Simulation summary

hydroxylated monoclinic HfO2(001), with 7.6 bridging OH per nm², after adding 7.6 HF per nm², one impact of a neutral 25 eV Ar atom, incident along the normal, aimed at a point 0.1 Å from the highest Hf atom, on a line that passes 0.70 Å from F at the top and 1.99 Å from H at the top, slab at 0 K, depths below the host's highest atom, negative above it; r²SCAN molecular dynamics (remark: the total energy wasn't well conserved; one trajectory, not a mean); ΔE_pot(t = 447.1 fs): 7.81 eV